Calculated properties

| formula | symmetry | case | functional | result |
|---|---|---|---|---|
| (100) LiSrBi surface | P4/nmm, No. 129 | 9.6 Å film | GGA-PBEsol | specific surface energy 0.73 J/m^2 |
| Zr<sub>8</sub>N<sub>3</sub>O<sub>2</sub> | C2/m, No. 12 | - | HSE | density of states N(E) averaged over approximately E<sub>F</sub> ± 0.4 eV 0.362 states/eV per atom |
| Sr<sub>2</sub>Au<sub>2</sub>Ge<sub>3</sub> | P2<sub>1</sub>/m, No. 11 | As<sub>Ge</sub> (9-fold site), 1 in 12 | HSE | density of states N(E) averaged over approximately E<sub>F</sub> ± 0.4 eV 0.224 states/eV per atom |
| HfPdCu | P4/mmm | (110) surface, 4.7 Å film | r²SCAN | specific surface energy 1.67 J/m^2 |
| Au<sub>2</sub>Ag<sub>2</sub>Ga | C2/c, No. 15 | - | HSE | formation energy from the elements -0.09 eV per atom |
| ordered Hf<sub>0.25</sub>Zr<sub>0.25</sub>Ti<sub>0.5</sub>N | R-3m, No. 166 | - | BLYP | theoretical bandgap 0.00 eV |
| Sc<sub>4</sub>Co | I4/m, No. 87 | - | r²SCAN | theoretical bandgap 0.00 eV |
| Y<sub>2</sub>Cu<sub>3</sub>Si | Fmmm, No. 69 | V<sub>Cu</sub><sup>0</sup> (site 1 of 2), 36-atom cell | r2SCAN+SOC | density of states N(E) averaged over approximately E<sub>F</sub> ± 0.4 eV 0.565 states/eV per atom |